First-principles data

1. Al₄Sb₃As (P4̄3m), Zn in an interstitial position (Znᵢ), alloy with ordered site occupancies: HSE06 (remark: a further charge may be stable; a lower state may be missing; this method missed its lab check) lowest stable charge 0.00 e